Calculated properties

- delafossite YCuO2 [R-3m], S substituting for O, 1 in 26: DFT-r2SCAN substitution energy 2.87 eV
- In$_{4}$GaAlSb$_{6}$ (indium gallium aluminum antimonide) [C2, #5], Sn$_{In}$ defect (site 1 of 4), 1 in 12: SevenNet-0 (machine-learned potential) substitution energy 0.07 eV
- CaMgSn6 [P4/mmm], Hf substituting for Ca, 1 in 4: PET-MAD-S 1.6 (machine-learned potential) substitution energy 1.60 eV
- Hf$_{2}$Ti$_{2}$CN$_{3}$ [P4/mmm, #123], O$_{C}$ defect, 1 in 4: DFT-r2SCAN substitution energy -3.61 eV
- CdCN$_{2}$ [R$\bar{3}$m, #166], Mn$_{Cd}$ defect, 1 in 13: DFT-PBEsol substitution energy -0.10 eV
- Zr$_{2}$NiGe$_{2}$ (zirconium nickel germanide) [C2/m, #12], Co$_{Ni}$ defect, 1 in 6: DFT-PBEsol substitution energy 0.21 eV
- Ga$_{2}$Al$_{2}$N$_{3}$P [R3m, #160], Ge$_{Al}$ defect (3-fold site), 1 in 8: SevenNet-0 (machine-learned potential) (remark: doubtful: it relaxed to a cell whose proportions differ from the given one's by over 8%) substitution energy 2.51 eV
- Sc$_{5}$S$_{7}$ (scandium sulfide) [C2/m, #12], Se$_{S}$ defect (site 4 of 4), 1 in 21: MACE-MPA-0 (machine-learned potential) substitution energy 0.49 eV
- MgZn$_{2}$Al$_{2}$ intermetallic [I4/mmm, #139], Ni$_{Zn}$ defect, 1 in 10: DFT-r2SCAN substitution energy -0.64 eV
- 3C-SiC [F$\bar{4}$3m, #216], Cu$_{Si}$ defect, 1 in 27: DFT-r2SCAN substitution energy 5.18 eV
- SrCaSn$_{2}$O$_{6}$ (strontium calcium tin oxide) [Pmn2$_{1}$, #31], F$_{O}$ defect (site 4 of 4), 1 in 24: DFT-HSE06 (remark: doubtful: it includes the strain energy of another functional's geometry) substitution energy 0.37 eV
- CdSnGeO$_{4}$ [Pmc2$_{1}$, #26], Al$_{Ge}$ defect, 1 in 4: GAM (remark: doubtful: it includes the strain energy of another functional's geometry) substitution energy -2.05 eV